Compound; Space group; System; Functional; Theoretical band gap [eV]
TaSnPt2Se8; Pm; sheet, 2 layers; r2SCAN; 0.00
LuCuSi; P63/mmc, No. 194; (11-20) facet, 8.1 Å thick film; HSE06; 0.00